Simulation summary

ordered NbAs0.25P0.75 (C2) ((001)-plane biaxial strain: +0.5%) was studied in GGA-PBE (remark: doubtful), where its density of states within about 0.2 eV of the Fermi level equals 0.128 states/eV per atom.
Within vdW-DF2, Ti2HfCN2 (P3m1) ((0001)-plane biaxial strain: +1%) is found to have a density of states within about 0.2 eV of the Fermi level of 0.408 states/eV per atom, an energy relative to the unstrained cell of 3.132 meV/atom and a mean in-plane stress, positive in tension of 4.481 GPa.
ordered PtSi0.5Ge0.5 (Pmc21) (under uniaxial strain of +1.5% in the [100] direction, other dimensions fixed) was studied in TPSS, where its density of states within about 0.2 eV of the Fermi level equals 0.247 states/eV per atom.
Within GGA-PBEsol, a two-dimensional crystal of ordered Zr0.5Ti0.5Te2 (+1.5% equibiaxial in-plane strain) (remark: doubtful) is found to have a density of states within about 0.2 eV of the Fermi level of 0.313 states/eV per atom.
FeCoPd2 (I-4m2) was studied in GGA-PBE, where its density of states within about 0.2 eV of the Fermi level equals 1.062 states/eV per atom, its mean Fermi velocity equals 2.608 10⁵ m/s, its spin polarisation near the Fermi level equals -72.24 %, its largest spin moment on one atom equals 3.000 μB, its Drude plasma energy (mean over directions) equals 5.637 eV and its Drude plasma energy (in the basal plane) equals 5.568 eV.
Ga2Al2NAs3 (R3m) was studied in LAK, where its density of states within about 0.2 eV of the Fermi level equals 0.059 states/eV per atom.
Within PBE+D3(BJ), ordered ReSe1.5Te0.5 (P3m1) (same cell size and shape as W2Se3Te) is found to have a density of states within about 0.2 eV of the Fermi level of 0.774 states/eV per atom, a spin polarisation near the Fermi level of 19.47 % and a largest spin moment on one atom of 0.357 μB.
Within GGA-PBE, MnFeCo6 (P4/mmm) is found to have a density of states within about 0.2 eV of the Fermi level of 1.406 states/eV per atom.
BaSnNb2O6 (P4/mmm) (under 10 GPa pressure) was studied in rev-vdW-DF2, where its density of states within about 0.2 eV of the Fermi level equals 0.296 states/eV per atom.
Nb2Cr2CN (P4mm) (+3% uniaxial strain parallel to [100]) was studied in GGA-PBEsol, where its density of states within about 0.2 eV of the Fermi level equals 0.457 states/eV per atom, its energy relative to the unstrained cell equals 12.57 meV/atom and its uniaxial stress, positive in tension equals 11.64 GPa.
Mg3Au (P63/mmc) was studied in GGA-PBEsol, where its density of states within about 0.2 eV of the Fermi level equals 0.304 states/eV per atom.
NiCu (Cmmm) (under 9 GPa pressure) was studied in WC (remark: doubtful), where its density of states within about 0.2 eV of the Fermi level equals 0.835 states/eV per atom.